compound, symmetry, functional, remark, energy relative to the composition-weighted average of Hf2N2O and Zr2N2O in their I4/mmm forms [meV/atom]
HfZrN2O, "I4mm, tetragonal", MS-B86bl, doubtful: it includes the strain energy of another functional's geometry, 0.863